Computed values

| compound | case | theory | remark | result |
|---|---|---|---|---|
| elementary step SiN(CH3)2* + H* → HN(CH3)2* + Si* on CoSi(100) with mixed Co/Si termination | - | harmonic transition-state theory on r2SCAN+rVV10//rev-vdW-DF2 | the same calculation in rev-vdW-DF2 missed its lab check on barriers; the saddle is only one stage's, and another may be higher; DFT didn't follow the whole path; the slab's lower magnetic state isn't used | log10 of the forward rate constant in s⁻¹ (200 °C, per site at unit coverages) 5.2; log10 of the forward rate constant in s⁻¹ (300 °C, per site at unit coverages) 6.7; log10 of the forward rate constant in s⁻¹ (400 °C, per site at unit coverages) 7.8; log10 of the backward rate constant in s⁻¹ (300 °C, per site at unit coverages) 4.0 |
| surface step CH3CC* + O* → CH2CC* + OH* on the (110) face of molybdenum | - | RPBE//rev-vdW-DF2 | not checked against measurements | reaction energy (each species adsorbed separately) 1.38 eV |
| scission of surface-bound Al(CH3)3 into surface-bound Al(CH3)2 and CH3 on Ni(111) | - | RPBE//rev-vdW-DF2 | it probably has a faster way to split; no saddle, as the path falls straight to the products; the top lies below the separated reactants or products | energy of the proposed path's top above the adsorbed reactant -0.01 eV; energy of the proposed path's top relative to the gas-phase reactant -0.17 eV |
| hexagonal germania | tungsten interstitial | r2SCAN with HSE06 band edges | a lower state may be missing; an unsure finite-size correction | zero phonon line (electron capture at charge +4) 3.31 eV; relaxation energy (electron capture at charge +4) 1.07 eV; emission width at 300 K (electron capture at charge +4) 0.63 eV |
| a-InGaZnO4 (cooling rate 270 K/ps) | O atom (neighbours Ga at 1.81 Å (which has 4 O), Ga at 1.88 Å (5 O), Zn at 1.97 Å (5 O)), defect-free, quenched sample 4, 1 eV broadening, energy scale calibrated to ZnO's measured peak | r2SCAN with a full core hole | such values missed their lab check; a learned potential made the glass | onset of the O K-edge absorption (where the cross-section reaches 0.25 Mb) 532.83 eV; centroid of the O K-edge absorption (over 528 to 548 eV) 538.68 eV; peak energy of the O K-edge absorption (1st of 4 peaks) 534.5 eV; peak energy of the O K-edge absorption (2nd of 4 peaks) 535.9 eV; peak energy of the O K-edge absorption (3rd of 4 peaks) 539.8 eV; peak energy of the O K-edge absorption (4th of 4 peaks) 541.7 eV |
| amorphous Al2O3 surface bearing 7.2 OH groups per nm² | reaction Hf(MeCp)2Me(OMe) → Hf(MeCp)2(OMe)* + Me* (Hf(MeCp)2Me(OMe) = methoxo(methyl)bis(methylcyclopentadienyl)hafnium), 2.22 nm² cell | r2SCAN+rVV10 | one patch of a glass that a learned potential made; the slab has a lower form | Hf-O distance at the transition state (a bond that the reaction forms) 2.15 Å; C-Al distance at the transition state (a bond that the reaction forms) 2.27 Å; Hf-C distance at the transition state (a bond that the reaction breaks) 2.60 Å; lower bound on the transition state's imaginary frequency 79 cm-1 |
| SiO2(101) (α-cristobalite, single SiOH: 4.9 nm⁻²) | Al atom (in AlCl2; bonded to 2 Cl, and to 2 O of the surface) of the adsorbed product of the step O-H* + AlCl3 → O-AlCl2* + HCl, coverage 0.61 per nm² | r2SCAN+rVV10 | the product may have lower forms | bond length Al-Cl 2.12 Å; shortest bond length Al-O (to the surface) 1.71 Å; longest bond length Al-O (to the surface) 1.91 Å; height above the adsorbate-free surface's top heavy atom 0.8 Å |
| the reaction Ti(CH3)* → Ti* + CH3* on Si-terminated C49-TiSi2(021) (axes a < c < b) | - | rev-vdW-DF2 | - | Ti-C distance in the transition state (breaking bond) 2.80 Å; magnitude of the transition state's imaginary frequency (rigid slab) 282 cm-1; net Bader charge on the adsorbate in the transition state 0.43 e; zero-point correction to the forward barrier -0.03 eV |